Calculated properties

crystal  symmetry  system  functional  Abbe number
potassium iron molybdenum oxide KFeMo2O8  P-3m1  gap: HSE06, wavelength: 589, thickness: 500  an independent-particle absorption spectrum (r2SCAN+U, shifted to HSE06's gap)  20.3
cesium lithium bismuth fluoride Cs2LiBiF6  Fm-3m  gap: HSE06, wavelength: 589, thickness: 500  an independent-particle absorption spectrum (r2SCAN, shifted to HSE06's gap)  48.8